Computed values

Task: estimate the r2SCAN+U result for Pr2ZnMnO6 (space group C2/m).
Answer: formation energy from the elements -2.8 eV/atom

Q: What does r²SCAN give for Zr2PbBa3O9 (space group P-3m1)?
A: The formation energy from the elements is -3.0 eV/atom.

Q: What does r²SCAN give for BaIrAl2 (space group R3m)?
A: The formation energy from the elements is -0.6 eV/atom.

Task: estimate the r²SCAN result for GaPdNi3La (space group P2/m).
Answer: formation energy from the elements -0.5 eV/atom

Task: estimate the r²SCAN result for Pd6YGe4 (space group P-6m2).
Answer: formation energy from the elements -0.7 eV/atom

Q: What does r2SCAN+rVV10 give for C22H28Cd2Cl2N4O6 (space group P-1)?
A: The formation energy from the elements is -0.4 eV/atom.

Task: estimate the r²SCAN result for FeWV4 (space group P4/mmm).
Answer: formation energy from the elements -0.1 eV/atom

Q: What does r2SCAN+rVV10 give for Sb2F13 (space group P-1)?
A: The formation energy from the elements is -1.9 eV/atom.

Q: What does r²SCAN give for Bi6SbO12 (space group R-3)?
A: The formation energy from the elements is -1.3 eV/atom.

Task: estimate the r²SCAN result for GaZnY (space group P-6m2).
Answer: formation energy from the elements -0.6 eV/atom

Q: What does r²SCAN give for BaSiF6 (space group R-3m)?
A: The formation energy from the elements is -3.8 eV/atom.
As measured, it has a formation enthalpy of -3.825 eV/atom (298 K).

Q: What does r2SCAN+rVV10 give for CdNaRbSe2 (space group P3m1)?
A: The formation energy from the elements is -1.1 eV/atom.

Q: What does r²SCAN give for AlRh3Ca2Si4 (space group P-4m2)?
A: The formation energy from the elements is -0.8 eV/atom.

Task: estimate the r2SCAN+rVV10 result for Ce4B4At5 (space group C2/m).
Answer: formation energy from the elements -1.1 eV/atom

Q: What does r2SCAN+U give for Mn3O13P3 (space group P2_1/m)?
A: The formation energy from the elements is -2.2 eV/atom.

Q: What does r²SCAN give for TiZr2C3 (space group P-3m1)?
A: The formation energy from the elements is -0.9 eV/atom.

Q: What does r2SCAN+U give for Mn2PaNbO8 (space group P1)?
A: The formation energy from the elements is -2.8 eV/atom.

Q: What does r2SCAN+rVV10 give for C15H15NO5 (space group P-1)?
A: The formation energy from the elements is -0.3 eV/atom.

Task: estimate the r2SCAN+U result for NaCoF6 (space group R-3m).
Answer: formation energy from the elements -1.9 eV/atom

Q: What does r²SCAN give for Pb2Pa2O7 (space group Cmmm)?
A: The formation energy from the elements is -2.9 eV/atom.

Task: estimate the r²SCAN result for MoNb9 (space group P2_1/m).
Answer: formation energy from the elements 0.0 eV/atom

Q: What does r²SCAN give for Ga3Zr4 (space group P6/mmm)?
A: The formation energy from the elements is -0.6 eV/atom.

Task: estimate the r²SCAN result for BaPm2PtO5 (space group P4/mbm).
Answer: formation energy from the elements -2.9 eV/atom

Q: What does r²SCAN give for AlCr4Nb (space group F-43m)?
A: The formation energy from the elements is 0.1 eV/atom.

Task: estimate the r2SCAN+U+rVV10 result for RbCo2SbBr8 (space group R-3).
Answer: formation energy from the elements -0.8 eV/atom

Task: estimate the r²SCAN result for Hf2Ce2O5Se2 (space group I4/mmm).
Answer: formation energy from the elements -3.3 eV/atom

Q: What does r²SCAN give for AuCaSr3 (space group Cm)?
A: The formation energy from the elements is -0.4 eV/atom.

Task: estimate the r²SCAN result for CuNa3O3 (space group P4_2/mnm).
Answer: formation energy from the elements -1.3 eV/atom

Q: What does r²SCAN give for ZrHf3N (space group Cm)?
A: The formation energy from the elements is -0.8 eV/atom.

Task: estimate the r²SCAN result for SmIrSb (space group Pnma).
Answer: formation energy from the elements -1.0 eV/atom

Task: estimate the r²SCAN result for PbSrGeO4 (space group P2_12_12_1).
Answer: formation energy from the elements -2.2 eV/atom

Task: estimate the r²SCAN result for ZnBi2O6 (space group P4_2/mnm).
Answer: formation energy from the elements -1.1 eV/atom